Computed values

compound  space group  theory  result
Sn3Pd4Sr2As  P-4m2, no. 115  r2SCAN  nearest neighbours (Pd–As) 2.65 Å; nearest neighbours (Pd–Sn) 2.65 Å; nearest neighbours (Sr–Sn) 3.46 Å
Tl2Sn(BO3)2  R-3m  HSE06  calculated least direct gap 4.76 eV; calculated band gap with spin-orbit coupling 4.65 eV; calculated least direct gap with spin-orbit coupling 4.76 eV
Mn23B3C3  R3m, no. 160  r2SCAN  nearest neighbours (Mn–C) 2.03 Å; nearest neighbours (Mn–B) 2.12 Å; nearest neighbours (Mn–Mn) 2.40 Å
LaAu11Zn  C2/m  r2SCAN  colour CIELAB (L*) 84; colour CIELAB (a*) -2; colour CIELAB (b*) 14; colour CIELAB (C*) 15
Cu5Ge2  Cmcm, no. 63  r2SCAN  reflectance (450 nm) 57 %; reflectance (550 nm) 66 %; reflectance (633 nm) 81 %; reflectance (650 nm) 82 %
Zn5ScY4  P4/mmm, no. 123  r2SCAN  absorption of a small sphere in water (400 to 700 nm) 16 μm²/μm³; absorption of a small sphere in water (700 to 1350 nm) 6.7 μm²/μm³
NpTlNa2Br6  R3, no. 146  r2SCAN+rVV10 shifted to the HSE06 gap  refractive index at long wavelengths 1.79; electronic permittivity 3.19; refractive index at 589 nm 1.82; birefringence at long wavelengths 0.004; birefringence at 589 nm 0.008; Abbe number 32
Sr2NiSe2O6Cl2  P2_1/c, no. 14  r2SCAN+U shifted to the HSE06 gap  refractive index at long wavelengths 1.84; electronic permittivity 3.39; refractive index at 589 nm 1.87; birefringence at long wavelengths 0.082; birefringence at 589 nm 0.088; Abbe number 42